compound & system & method & remark & length of the Mo–O bond [Å] & d_min(Mo–Mo) [Å] & Mo-Mo bond length (max) [Å] & length of the Mo-C bond to the adsorbed species [Å] \\
\hline
O-covered Mo(110) (0.50 ML, threefold sites, 2×1) & surface Mo atom (bonded to O and 10 Mo, and to C of the adsorbate; 1.0 Å below the adsorbate-free surface's top heavy atom; one of 2 alike) beside reacted Mo(CO)6 (split into C5MoO5 (on Mo and O) and CO (on Mo)), adsorbed at a surface density of 0.89 × 10¹⁴ per cm² & r2SCAN+rVV10 & other products may be lower & 2.07 & 2.61 & 3.31 & 2.01 \\